Simulation summary

HSE06 on r2SCAN+rVV10 geometries predicts that an α-In2Se3-type monolayer of In2S3 (relaxed from a polar start, fourfold metal below and sixfold above) (remark: not checked against measurements; another form is lower than the polar one) has an out-of-plane 2D polarization (positive upward) of -14.98 pC/m and an electrostatic potential step ΔV (upper minus lower vacuum) of -1.691 V.
HSE06 on r2SCAN+rVV10 geometries gives CuInP2S6-structured CuInP2S6 in the monolayer limit (at +2% biaxial strain, relaxed from a polar start, dipole pointing up) (remark: not checked against measurements) an out-of-plane 2D polarization (positive upward) of 4.480 pC/m and an electrostatic potential step ΔV (upper minus lower vacuum) of 0.505 V.
HSE06 on r2SCAN+rVV10 geometries predicts that single-layer In2Se3 (α-In2Se3 prototype) (relaxed from a polar start, fourfold metal below and sixfold above) (remark: not checked against measurements; another form is lower than the polar one) has an out-of-plane 2D polarization (positive upward) of -12.36 pC/m and an electrostatic potential step ΔV (upper minus lower vacuum) of -1.396 V.
PBEsol in Quantum ESPRESSO on VASP's geometries predicts that a CuInP2S6-type monolayer of CuInP2Se6 (relaxed from a polar start, dipole pointing up) (remark: not checked against measurements) has an out-of-plane 2D polarization (positive upward) of 2.800 pC/m.
HSE06 on r2SCAN+rVV10 geometries predicts that an α-In2Se3-type Ga2Se3 monolayer (at -2% biaxial strain, relaxed from a polar start, fourfold metal below and sixfold above) (remark: not checked against measurements) has an out-of-plane 2D polarization (positive upward) of -12.24 pC/m and an electrostatic potential step ΔV (upper minus lower vacuum) of -1.382 V.